First-principles data

formula  symmetry  system  observed  theory  result
LaRu2Ga3  P6/mmm  -  -  DFT-r2SCAN  volumetric mass density 8.51 g/cm^3; crystal binding energy relative to isolated atoms 4.70 eV/atom; Fermi-level density of states 0.467 per eV per atom
CHP  I4mm  -  -  r2SCAN+D4  volumetric mass density 1.24 g/cm^3; energy above the lowest-energy combination of other phases 938 meV per atom
InSb2S4Cl  C2/m  -  -  r2SCAN+rVV10  volumetric mass density 4.45 g/cm^3; energy above the lowest-energy combination of other phases -9 meV per atom; crystal binding energy relative to isolated atoms 3.35 eV/atom
rhombohedral Hf$_{2}$Ni$_{8}$Be$_{9}$  R$\bar{3}$m, no. 166  -  -  DFT-r2SCAN  volumetric mass density 7.82 g/cm^3; crystal binding energy relative to isolated atoms 4.79 eV/atom; Fermi-level density of states 0.67 per eV per atom
rhombohedral NaOsO$_{3}$  R$\bar{3}$, no. 148  -  -  DFT-r2SCAN  volumetric mass density 6.93 g/cm^3; energy above the lowest-energy combination of other phases 34 meV per atom; crystal binding energy relative to isolated atoms 4.95 eV/atom
monoclinic Ta$_{2}$Nb$_{2}$SiTe$_{4}$  C2/m, no. 12  nonmagnetic calculation  -  r2SCAN+rVV10  volumetric mass density 7.61 g/cm^3; crystal binding energy relative to isolated atoms 5.65 eV/atom; Fermi-level density of states 0.098 per eV per atom
rhombohedral Mn$_{2}$TiTcO$_{6}$  R$\bar{3}$, no. 148  -  -  r2SCAN+U  volumetric mass density 5.25 g/cm^3; energy above the lowest-energy combination of other phases -2 meV per atom
hexagonal KNbS$_{2}$  P6$_{3}$/mmc, no. 194  -  -  r2SCAN+rVV10  volumetric mass density 4.09 g/cm^3; energy above the lowest-energy combination of other phases -20 meV per atom; crystal binding energy relative to isolated atoms 4.88 eV/atom
Eu3W2N7  I4/mmm  -  -  DFT-PBE  volumetric mass density 9.52 g/cm^3; energy above the lowest-energy combination of other phases 17 meV per atom; crystal binding energy relative to isolated atoms 5.72 eV/atom; Fermi-level density of states 0.90 per eV per atom
Ag2MnGaTe4  P2221  -  -  DFT-r2SCAN  volumetric mass density 5.74 g/cm^3; energy above the lowest-energy combination of other phases 34 meV per atom; crystal binding energy relative to isolated atoms 2.91 eV/atom; Fermi-level density of states 0.31 per eV per atom
CoMn2O6  P42/mnm  -  -  r2SCAN+U  volumetric mass density 5.42 g/cm^3; energy above the lowest-energy combination of other phases 65 meV per atom
SmBi3O4Cl4  Pmm2  -  -  vdW-DF3-opt2  volumetric mass density 7.38 g/cm^3; energy above the lowest-energy combination of other phases -7 meV per atom
monoclinic Co$_{2}$FeSb$_{3}$O$_{12}$  P2$_{1}$/c, no. 14  -  -  r2SCAN+U  volumetric mass density 6.17 g/cm^3; energy above the lowest-energy combination of other phases 24 meV per atom
RbAlW2O8  P-1  -  -  DFT-r2SCAN  volumetric mass density 5.87 g/cm^3; energy above the lowest-energy combination of other phases 0 meV per atom; crystal binding energy relative to isolated atoms 6.15 eV/atom
Rb2NiO2  I4/mmm  -  -  DFT-PBE  volumetric mass density 3.66 g/cm^3; energy above the lowest-energy combination of other phases -49 meV per atom; crystal binding energy relative to isolated atoms 3.64 eV/atom
TlTe3  P4/mbm  -  -  r2SCAN+rVV10  volumetric mass density 7.53 g/cm^3; energy above the lowest-energy combination of other phases 62 meV per atom; crystal binding energy relative to isolated atoms 2.54 eV/atom; Fermi-level density of states 0.48 per eV per atom
tetragonal NaMg$_{2}$GaS$_{4}$  I$\bar{4}$2m, no. 121  -  -  DFT-r2SCAN  volumetric mass density 2.45 g/cm^3; energy above the lowest-energy combination of other phases 32 meV per atom; crystal binding energy relative to isolated atoms 3.77 eV/atom
tetragonal RbAuF$_{4}$  I4/mcm, no. 140  -  density 5.25 g/cm³ (KBrF4 type, powder, X-ray density)  DFT-r2SCAN  volumetric mass density 5.23 g/cm^3; energy above the lowest-energy combination of other phases -100 meV per atom; crystal binding energy relative to isolated atoms 3.24 eV/atom
hexagonal BP  P$\bar{6}$m2, no. 187  -  BP (F-43m): cohesive energy 984 kJ/mol (heats of formation); BP (cubic, F-43m): density 2.97 g/cm³  DFT-r2SCAN  volumetric mass density 2.00 g/cm^3; crystal binding energy relative to isolated atoms 4.88 eV/atom
rhombohedral LiBiSe$_{2}$  R$\bar{3}$m, no. 166  -  -  r2SCAN+rVV10  volumetric mass density 6.51 g/cm^3; energy above the lowest-energy combination of other phases -21 meV per atom; crystal binding energy relative to isolated atoms 3.22 eV/atom
rhombohedral Li$_{3}$CdGe  R3m, no. 160  -  -  r2SCAN+rVV10  volumetric mass density 4.23 g/cm^3; energy above the lowest-energy combination of other phases 35 meV per atom; crystal binding energy relative to isolated atoms 2.35 eV/atom; Fermi-level density of states 0.21 per eV per atom
orthorhombic Li$_{2}$Hg$_{2}$S$_{3}$  Fmm2, no. 42  -  -  DFT-r2SCAN  volumetric mass density 5.09 g/cm^3; crystal binding energy relative to isolated atoms 2.60 eV/atom
LaPd2Al2  I4/mmm  -  -  DFT-r2SCAN  volumetric mass density 6.79 g/cm^3; energy above the lowest-energy combination of other phases 21 meV per atom; crystal binding energy relative to isolated atoms 4.73 eV/atom; Fermi-level density of states 0.70 per eV per atom
rhombohedral Zr$_{2}$Mo$_{3}$Co  R$\bar{3}$m, no. 166  -  -  DFT-r2SCAN  volumetric mass density 8.51 g/cm^3; energy above the lowest-energy combination of other phases 83 meV per atom; crystal binding energy relative to isolated atoms 5.59 eV/atom; Fermi-level density of states 0.80 per eV per atom
orthorhombic Cr$_{3}$BC  Cmcm, no. 63  nonmagnetic calculation  -  DFT-r2SCAN  volumetric mass density 6.55 g/cm^3; crystal binding energy relative to isolated atoms 4.95 eV/atom; Fermi-level density of states 0.73 per eV per atom
CoMnO3  R-3  -  -  r2SCAN+U  volumetric mass density 5.55 g/cm^3; energy above the lowest-energy combination of other phases -7 meV per atom
CH3SeCl3  P-1  -  -  r2SCAN+D4  volumetric mass density 2.31 g/cm^3; energy above the lowest-energy combination of other phases 113 meV per atom
Mg2Ni3AlO8  R3m  -  -  DFT-r2SCAN  volumetric mass density 4.66 g/cm^3; crystal binding energy relative to isolated atoms 5.11 eV/atom
hexagonal GdTaB$_{4}$  P6/mmm, no. 191  -  -  DFT-r2SCAN  volumetric mass density 10.09 g/cm^3; crystal binding energy relative to isolated atoms 6.87 eV/atom; Fermi-level density of states 0.13 per eV per atom
orthorhombic HgAuTeI  Pbcm, no. 57  -  -  r2SCAN+rVV10  volumetric mass density 8.14 g/cm^3; crystal binding energy relative to isolated atoms 2.27 eV/atom
rhombohedral Ca$_{2}$Zn$_{15}$Ge$_{2}$  R$\bar{3}$m, no. 166  -  -  DFT-r2SCAN  volumetric mass density 6.52 g/cm^3; energy above the lowest-energy combination of other phases 71 meV per atom; crystal binding energy relative to isolated atoms 1.96 eV/atom; Fermi-level density of states 0.24 per eV per atom
cotunnite-type BaI$_{2}$  -  -  density 5.15 g/cm³ (orthorhombic, 298 K), cohesive energy 244.8 kcal/mol (298 K)  DFT-r2SCAN  volumetric mass density 5.01 g/cm^3; energy above the lowest-energy combination of other phases -296 meV per atom; crystal binding energy relative to isolated atoms 3.61 eV/atom